Computed values

Within r²SCAN+rVV10, GdNpCl$_{6}$ in C2 is found to have a largest magnetic moment from the spin density integrated over an atomic sphere of 6.94 Bohr magnetons. Within r²SCAN+U, Li3Cr2TiO6 in P-1 is found to have a largest magnetic moment from the spin density integrated over an atomic sphere of 2.39 Bohr magnetons. Within r²SCAN+U, MgMnInO$_{4}$ in P4$_{1}$22 is found to have a largest magnetic moment from the spin density integrated over an atomic sphere of 3.39 Bohr magnetons and an energy of the most stable non-altermagnetic spin configuration with respect to the most stable altermagnetic one of -2.8 meV per magnetic atom. Within DFT (r2SCAN), FrK$_{2}$CoO$_{2}$ in I4/mmm is found to have a largest magnetic moment from the spin density integrated over an atomic sphere of 1.69 Bohr magnetons. Ca$_{2}$Cu$_{3}$O$_{5}$ in Cmmm was studied in DFT (r2SCAN), where its largest magnetic moment from the spin density integrated over an atomic sphere equals 0.51 Bohr magnetons. Na3Sr2US6 in C2/m was studied in r²SCAN+rVV10, where its largest magnetic moment from the spin density integrated over an atomic sphere equals 1.20 Bohr magnetons. Within r²SCAN+U, NiP2TeO9 in Pnma is found to have a largest magnetic moment from the spin density integrated over an atomic sphere of 1.72 Bohr magnetons, a mean spin splitting ⟨ΔE$_{s}$⟩ of the filled bands (topmost 1 eV) of 0.007 eV, a mean spin splitting ⟨ΔE$_{s}$⟩ of the empty bands (lowest 1 eV) of 0.049 eV and an energy of the most stable non-altermagnetic spin configuration with respect to the most stable altermagnetic one of 0.0 meV per magnetic atom. Within DFT (r2SCAN), NiIr2S4 in Fd-3m is found to have a largest magnetic moment from the spin density integrated over an atomic sphere of 0.84 Bohr magnetons. Within r²SCAN+rVV10, Rb$_{2}$KNpS$_{4}$ in P2/m is found to have a largest magnetic moment from the spin density integrated over an atomic sphere of 2.38 Bohr magnetons. ZnMnN in R3m was studied in DFT (r2SCAN), where its largest magnetic moment from the spin density integrated over an atomic sphere equals 2.48 Bohr magnetons. Within r²SCAN+rVV10, FrTiSe2 in C2/c is found to have a largest magnetic moment from the spin density integrated over an atomic sphere of 0.79 Bohr magnetons. Within r²SCAN+U, PbCuAs$_{2}$O$_{7}$ in P2$_{1}$/c is found to have a largest magnetic moment from the spin density integrated over an atomic sphere of 0.73 Bohr magnetons and an energy of the most stable non-altermagnetic spin configuration with respect to the most stable altermagnetic one of -0.2 meV per magnetic atom.